DFT results

One impact of a neutral 5 eV Cl atom on chlorine-terminated silicon (100) in the 2×1 reconstruction (one Cl at each end of every dimer) (0° incidence, line of flight 1.91 Å from Si located 1.2 Å under the top and 0.14 Å from Si located 2.5 Å under the top, surface temperature 0 K) was studied in r2SCAN+rVV10 on r2SCAN geometries (remark: not checked against measurements; one trajectory, not a mean), where its ΔE<sub>final</sub> of the relaxed Cl-holding slab and everything that left it, at rest, relative to the untouched slab plus free Cl equals -1.55 eV.